[DFT (PBEsol)] AlGa3P3As [Pmm2]: formation energy = -0.4 eV atom⁻¹
[r2SCAN meta-GGA] LiAuSrSi2 [I-4m2]: formation energy = -0.5 eV atom⁻¹
[PET-OMAD-S (machine-learned potential)] CuSbS [C2/m], 3 GPa (remark: without LO-TO splitting): highest Γ-point phonon frequency = 278 1/cm
[SOGGA11] hexagonal Pd2Ge [P-62m]: volume = 16 Å³ per atom
[HISS] HgCdSTe [R3m], ε_biax = -1.2% in the (10-10) plane: computed minimum direct band gap = 0.220 eV, total energy per atom referenced to zero strain = 2.256 meV per atom, average of the two in-plane principal stresses (tension taken as positive) = -0.982 GPa
[DFT (PBEsol)] Ga2La2TeSe3 [Pm]: volume = 25 Å³ per atom
[DFT (PBEsol)] Ga3InN4 [R3m]: lowest zone-center optical phonon frequency (negative if imaginary) = 73.89 1/cm
[DFT (PBEsol)] Pt6Te3Se [R3]: Voigt–Reuss–Hill shear modulus = 34.03 GPa, VRH Young's modulus = 93.51 GPa, C11 = 184.0 GPa, C12 = 114.8 GPa, C13 = 80.71 GPa, C33 = 194.0 GPa
[HSE12s] NiRhMg4 [I422]: computed VBM–CBM gap = 0.0 eV
[r2SCAN meta-GGA] CuIrMo3Ti3 [R3]: phonon-limited in-plane resistivity ρ_ab at 300 K = 102.3 micro-ohm cm, c-axis resistivity due to electron-phonon scattering at 300 K = 77.00 micro-ohm cm, electron-phonon coupling strength λ = 0.627, electron mean free path λ (300 K) = 2.082 nm
[r2SCAN meta-GGA] TiGeO4 [I-4m2], ε_biax = -2% in the (001) plane: volume = 11 Å³ per atom
[PET-OMat-S+D3(BJ) (machine-learned potential)] BCl [P42/nmc], at 1.5 GPa: lowest zone-center optical phonon frequency (negative if imaginary) = 64.06 1/cm